## CdZn3Te4 (P-4m2, tetragonal), neutral Zn_{Cd}, 32-atom supercell, elemental reference states
HSE results
remark: doubtful: it includes the strain energy of another functional's geometry
defect formation energy: -0.11 eV

## (10-10) ScPtNiGa surface (P6_3mc, hexagonal), t_film = 3.6 Å
r2SCAN+rVV10 results
remark: doubtful: it includes the strain energy of another functional's geometry
surface energy: 2.29 J/m2

## Ag2BiSbSe4 (Imma)
GGA-PBEsol results
bulk modulus: 69 GPa

## (10-10) La3CoAl3Sn2 surface (P-62m, hexagonal), t_film = 19.2 Å
vdW-DF-C09 results
remark: doubtful: it includes the strain energy of another functional's geometry
surface energy: 1.15 J/m2

## In5Ga2Sn4 (C2/m, monoclinic), Pb_{Sn} (8-fold site), 1 in every 12 substituted
r2SCAN+SOC results
remark: doubtful
density of states within about 0.4 eV of the Fermi level: 0.435 states/eV per atom

## (001) BaCu2Se2 surface (Pnma, orthorhombic), t_film = 5.3 Å
HSE12s results
remark: doubtful: it includes the strain energy of another functional's geometry
surface energy: 0.66 J/m2

## Ca3VN3 (Cmcm, orthorhombic)
PBEsol+DMFT results
computed band gap: 0.70 eV

## (11-20) RhCoPt2 surface (R-3m, rhombohedral), t_film = 9.4 Å
r²SCAN results
net moment: 1.00 μB/atom

## (001) Au3CuIn surface (P2_1/c, monoclinic), t_film = 8.3 Å
GGA-PBEsol results
remark: doubtful
density of states within about 0.2 eV of the Fermi level: 0.398 states/eV per atom

## (110) Y5Cu4Al surface (P4/mmm, tetragonal), t_film = 9.7 Å
LDA results
remark: doubtful: it includes the strain energy of another functional's geometry
surface energy: 1.31 J/m2

## Pb4CdS3Te2 (C2/m, monoclinic)
HSE results
computed band gap: 1.06 eV

## (100) KLi2F3 surface (I4/mmm, tetragonal), t_film = 3.8 Å
N12-SX results
electron affinity: 1.03 eV

## Rb2CaZn2Se4 (C2/m, monoclinic)
HSE results
shortest distance between two atoms: 2.404 Å

## Ti5PdSb2 (C2/c), Nb substituting for Ti (6-fold site), 1 in 20
r²SCAN results
lattice constant a: 11.68 Å
lattice constant b: 10.45 Å
lattice constant c: 5.217 Å
mean distance from the doped site to its 6 nearest neighbours: 2.722 Å
change in volume per atom: 0.272 %

## Ga8P5As3 (R3m, rhombohedral), neutral Ga_{P} (site 2 of 5), 48-site supercell
LDA results
remark: doubtful: the moment doesn't fit the electron count, so bands are partly filled on this k-mesh
net spin moment of the cell: 0.796 μB
largest spin moment on one atom: 0.087 μB

## epsilon-diindium trisulfide
vdW-DF-cx results
computed widest gap near the Fermi level: 0.415 eV
computed gap between filled and empty levels: 0.415 eV
expt.: In2S3 (β, I41/amd): band gap = 2.1 eV (indirect)

## Ta2NbRu3GeSi2 (Amm2, orthorhombic)
r²SCAN results
mean distance from Nb to its 15 nearest neighbours: 2.956 Å

## Hf2TiS5Se (Cm, monoclinic)
SCAN+rVV10 results
hole mass (harmonic mean over directions): 0.303 m_e

## 2H delafossite silver aluminium oxide, S_{O}, 25% S doping
vdW-DF results
computed gap between filled and empty levels: 0.000 eV

## Ba2MgGa7 (P-4m2), Sn substituting for Mg, 1 in 4
LDA results
remark: doubtful: it includes the strain energy of another functional's geometry
substitution energy: -0.13 eV

## molybdenum(III) iodide (Pmmn, orthorhombic), Se_{I} (site 2 of 4), 1 in every 24 substituted
LDA results
remark: doubtful: the cell may not be fully relaxed
largest spin moment on one atom: 2.338 μB

## SrRuSi3 (I4mm), Al substituting for Si (4-fold site), 1 in 27
AM05 results
density of states within about 0.4 eV of the Fermi level: 0.502 states/eV per atom

## cesium tetrahydridoborate, (001) thin film, ca. 14 Å thick, in the ordered crystal's own setting, outermost H sites occupied by Cl
GGA-PBEsol results
height between the outermost atoms: 13.60 Å
distance from a replaced site to the nearest atom of the rest of the film: 1.791 Å

## YGaI4 (C2/m), sheet, 2 layers
LDA results
cleavage energy: 0.18 J/m2